r²SCAN+rVV10 gives an unsupported 6-cation-layer HfO₂ (100) slab cleaved from the centrosymmetric orthorhombic Pbcn phase (indexed on a 4.9 × 5.7 × 5.2 Å cell, with 1 HF taken up on each face per 30 Å² cell) (remark: not checked against measurements) a Δd_1,2/d_bulk (cation layers counted from the surface, average of both surfaces) of 0.0 %, a Δd_2,3/d_bulk (cation layers counted from the surface, average of both surfaces) of 0.1 % and a Δd_3,4/d_bulk (cation layers counted from the surface, average of both surfaces) of -0.1 %.

r²SCAN+rVV10 predicts that a free-standing (111) film of 5 cation layers cut from polar orthorhombic (Pca21) ZrO2 (polar axis c, with 3 NH3 taken up on each face per 46 Å² cell) (remark: not checked against measurements) has a cation layer 1–2 spacing change vs. bulk (layer 1 at the positive polar face) of -2.6 %, a cation layer 2–3 spacing change vs. bulk (layer 1 at the positive polar face) of 1.0 %, a cation layer 3–4 spacing change vs. bulk (layer 1 at the positive polar face) of 0.6 % and a cation layer 4–5 spacing change vs. bulk (layer 1 at the positive polar face) of -0.1 %.

r²SCAN+rVV10 gives a free-standing (010) slab of polar orthorhombic (Pca21) Hf₀.₅Zr₀.₅O₂ with 6 cation layers (polar axis c, Hf and Zr in alternate planes, with 3 H2O taken up on each face per 27 Å² cell) (remark: not checked against measurements) a Δd_1,2/d_bulk (cation layers counted from the surface, average of both surfaces) of -0.9 %, a Δd_2,3/d_bulk (cation layers counted from the surface, average of both surfaces) of 0.1 % and a Δd_3,4/d_bulk (cation layers counted from the surface, average of both surfaces) of -0.1 %.